First-principles data

* InGa5Te5Se, sheet, +0.75% biaxial strain in its plane: r2SCAN (remark: doubtful) ionization energy 5.57 eV
* MoSSe, freestanding sheet, +1% uniaxial strain in its plane, at right angles to a shortest lattice vector: PBE (remark: doubtful) ionization energy 5.94 eV
* lead sulfide PbS, freestanding sheet: HSE06@PBE ionization energy 4.69 eV
* O$_{3}$Sb$_{2}$, freestanding sheet: PBEsol ionization energy 5.68 eV
* molybdenum selenide MoSe$_{2}$, freestanding sheet: PBE ionization energy 5.35 eV
* indium chloride InCl$_{3}$, freestanding sheet: HSE06@PBE ionization energy 9.17 eV
* SnGeSe4, sheet: WC ionization energy 5.90 eV
* molybdenum oxide MoO$_{3}$, freestanding sheet, +1.6% biaxial strain in its plane: HSE06 ionization energy 9.69 eV
* Mo$_{2}$SeTe$_{3}$, freestanding sheet: WC (remark: doubtful) ionization energy 5.13 eV
* Ge$_{2}$S$_{5}$SbSc, freestanding sheet: RPBE (remark: doubtful) ionization energy 6.26 eV
* Ga$_{4}$S$_{2}$SeTe, freestanding sheet, +4% biaxial strain in its plane: PBEsol+D3(BJ) (remark: doubtful) ionization energy 5.92 eV
* MgP$_{2}$S$_{6}$Sn, freestanding sheet, -1.6% biaxial strain in its plane: r2SCAN ionization energy 5.74 eV
* aluminum nitride AlN, freestanding sheet: PBEsol+D3(BJ) ionization energy 5.42 eV
* hafnium zirconium selenide Hf$_{3}$ZrSe$_{8}$, freestanding sheet, +1.5% uniaxial strain along a shortest lattice vector: PBEsol ionization energy 5.57 eV
* molybdenum telluride MoTe$_{2}$, freestanding sheet: HSE06 ionization energy 5.20 eV
* SSeW, freestanding sheet: LDA (remark: doubtful) ionization energy 6.03 eV
* BrClP$_{2}$Zr$_{2}$, freestanding sheet, +2% biaxial strain in its plane: HSE06 (remark: doubtful: the step to a band edge, which was taken from another method's bands, may not hold here) ionization energy 4.64 eV
* HfSSe, freestanding sheet: PBE ionization energy 5.78 eV
* PbSb$_{2}$Te$_{4}$, freestanding sheet: vdW-DF ionization energy 5.31 eV
* Sn2SSe, sheet: PBE ionization energy 4.26 eV
* magnesium yttrium hydride MgY$_{2}$H$_{8}$, freestanding sheet: LDA ionization energy 6.85 eV
* GeSnI4, sheet: HSE06 ionization energy 6.31 eV
* MoS$_{2}$Se$_{2}$W, freestanding sheet, +2.25% biaxial strain in its plane: LDA ionization energy 5.61 eV
* Se$_{3}$TeW$_{2}$, freestanding sheet: HSE06 (remark: doubtful) ionization energy 5.56 eV